Simulation summary

Formula, System, Theory, Remark, ¹¹⁵In NQCC (C_Q) [MHz]
amorphous InGaZnO4 of low density (5.24 g/cm³), "In atom (bonded to 6 O; 3.51 Å from the defect) at interstitial H (charge +1; as a hydroxyl; nearest metals Ga at 2.3 Å, Zn at 2.6 Å, Zn at 2.8 Å, Ga at 3.3 Å and In at 3.5 Å)", HSE06 on r2SCAN geometries, "such values missed their lab check, which had only other elements; a learned potential made the glass", 249